Simulation summary

According to PET-OMat-S (machine-learned potential), tetragonal MoCrO6 in P4/mmm, no. 123 has a B_0 of 115 GPa.
At the RPBE level, hexagonal TiZr6Te2 in P-62m, no. 189 shows a theoretical band-gap energy of 0.00 eV.
At the SevenNet-l3i5 (machine-learned potential) level, monoclinic NbTaAsP in Cm, no. 8 shows a Voigt–Reuss–Hill shear modulus of 89.25 GPa and an E_VRH of 230.2 GPa.
According to LDA, tetragonal Sb2POBr in P4/nmm, no. 129 has a ΔH_f of -0.73 eV atom⁻¹.
At the PET-OMat-S (machine-learned potential) level, Co3Au5 in P4mm shows a single-crystal elastic constant C44 of 31.15 GPa.
Experiment gives GaAs (F-43m) a band gap of 1.43 eV (bulk). At the PBE0@PBE level, gallium arsenide shows a theoretical minimum direct band gap of 1.794 eV.
At the LDA level, monoclinic Zn3MgO4 in Pm, no. 6 (strained +3% in shear between [100] and [001]) shows an electron band mass of 0.20 m_e.
At the PBE level, tetragonal InAlCdTe4 in I-4, no. 82 (at 1 GPa) shows a V/N of 34.1 Å³ per atom.
At the PBEsol level, cubic GaIn3P4 in P-43m, no. 215 shows an electron band mass of 0.06 m_e.
At the PBE level, rhombohedral Al2Sc2YN5 in R3m, no. 160 (at 6 GPa) shows a cell parameter a of 3.118 Å, a lattice parameter c of 37.84 Å, a crystal density of 4.734 g cm⁻³, an average nearest-neighbor distance of 2.169 Å, a shortest Al–neighbor distance in the first coordination shell of 2.111 Å and a first-shell Al bond distance (max.) of 2.123 Å.
At the PBEsol level, rhombohedral FeCdC2O6 in R-3, no. 148 (constrained to the CaCdC2O6 lattice) shows a magnetic moment per atom of 0.40 μ_B/atom.
At the MACE-MPA-0 (machine-learned potential) level, orthorhombic PtRu2Pd3Si3 in Amm2, no. 38 (-1% (001) biaxial strain) shows a V/N of 14.1 Å³ per atom.